Q: What does r2SCAN meta-GGA give for H<sub>6</sub>MnRb<sub>3</sub> (Fm-3m)?
A: The magnetic moment is 0.20 μB per atom.

Q: What does r2SCAN meta-GGA give for AgCo<sub>5</sub>Y<sub>12</sub> (Immm)?
A: The magnetic moment is 0.00 μB per atom.

Q: What does r2SCAN meta-GGA give for FeY<sub>3</sub> (Pnma)?
A: The magnetic moment is 0.00 μB per atom.

Q: What does r2SCAN+U+rVV10 give for Cl<sub>2</sub>Cu<sub>3</sub>H<sub>6</sub>O<sub>6</sub>Zn (P-3m1)?
A: The magnetic moment is 0.17 μB per atom.

Task: estimate the r2SCAN+U+rVV10 result for Br<sub>3</sub>CoFr (P6<sub>3</sub>/mmc).
Answer: magnetic moment 0.00 μB per atom

Task: estimate the r2SCAN meta-GGA result for Fe3Rh3Ir2 (Pmmm).
Answer: magnetic moment 0.00 μB per atom

Task: estimate the r2SCAN+U+rVV10 result for Br<sub>5</sub>Cs<sub>2</sub>Ni (I4mm).
Answer: magnetic moment 0.12 μB per atom

Q: What does r2SCAN meta-GGA give for Cl<sub>6</sub>Cu<sub>2</sub>LiPd (P1)?
A: The magnetic moment is 0.10 μB per atom.

Task: estimate the r2SCAN+rVV10 result for Ba2Ca2Rh (C2/m).
Answer: magnetic moment 0.04 μB per atom

Q: What does r2SCAN+U give for TaVMoO6 (P-31c)?
A: The magnetic moment is 0.44 μB per atom.

Task: estimate the r2SCAN+U result for Sr2NiMoO6 (Fm-3m).
Answer: magnetic moment 0.00 μB per atom

Q: What does r2SCAN meta-GGA give for Eu2As6O11 (P1)?
A: The magnetic moment is 0.74 μB per atom.

Task: estimate the r2SCAN meta-GGA result for TaTi<sub>2</sub>Zn<sub>6</sub> (P6/mmm).
Answer: magnetic moment 0.00 μB per atom

Q: What does r2SCAN+U+rVV10 give for Cl<sub>8</sub>Sn<sub>2</sub>TiTl (P-1)?
A: The magnetic moment is 0.08 μB per atom.

Q: What does r2SCAN+rVV10 give for NpRbTe<sub>3</sub>Zn (Cmcm)?
A: The magnetic moment is 0.67 μB per atom.

Task: estimate the r2SCAN meta-GGA result for CaPbCu2F8 (I-4).
Answer: magnetic moment 0.00 μB per atom

Q: What does r2SCAN meta-GGA give for KGdO2 (P63/mmc)?
A: The magnetic moment is 0.00 μB per atom.

Q: What does r2SCAN+U+rVV10 give for Cl<sub>12</sub>CrCu<sub>5</sub> (C2/m)?
A: The magnetic moment is 0.00 μB per atom.

Q: What does r2SCAN meta-GGA give for HfCo2Cu (P4/mmm)?
A: The magnetic moment is 0.21 μB per atom.

Q: What does r2SCAN+rVV10 give for Cs<sub>3</sub>NpSe<sub>4</sub> (Cmmm)?
A: The magnetic moment is 0.00 μB per atom.

Q: What does r2SCAN meta-GGA give for CCo<sub>2</sub>SiTh (Cmcm)?
A: The magnetic moment is 0.00 μB per atom.

Q: What does r2SCAN+U give for BaCu<sub>4</sub>FeLa<sub>4</sub>O<sub>13</sub> (P4/m)?
A: The magnetic moment is 0.00 μB per atom.

Task: estimate the r2SCAN+rVV10 result for Cl<sub>6</sub>LiNpRb (P-31c).
Answer: magnetic moment 0.33 μB per atom

Q: What does r2SCAN+rVV10 give for LaNa<sub>3</sub>Np<sub>2</sub>Te<sub>6</sub> (C2/m)?
A: The magnetic moment is 0.67 μB per atom.